Calculated properties

amorphous InGaZnO4, O atom (bonded to 2 In and 1 Ga; 3.70 Å from the defect) at interstitial H (charge -1; as H on metal; nearest metals Ga at 1.8 Å, In at 2.0 Å, Ga at 2.9 Å, In at 2.9 Å and In at 3.0 Å); LAK on r2SCAN geometries (remark: such values missed their lab check; a learned potential made the glass; usually not the lowest form at this charge); ¹⁷O C_Q 3.07 MHz
a-InGaZnO (In:Ga:Zn = 4:2:3), O atom (of a hydroxyl; neighbours In at 2.20 Å (which has 5 O), In at 2.23 Å (6 O), Zn at 2.31 Å (3 O); H at 0.981 Å; 0.98 Å from the defect) at interstitial H (charge -1; as a hydroxyl; nearest metals Zn at 2.6 Å, In at 2.6 Å, In at 2.7 Å, Ga at 2.8 Å and Ga at 3.1 Å); HSE06 on r2SCAN geometries (remark: such values missed their lab check; a learned potential made the glass; it may ionize in a larger cell; metals trap two of the electrons, and in HSE06 such forms are almost never as stable as charge +1); ¹⁷O C_Q -5.27 MHz; EFG asymmetry parameter η 0.47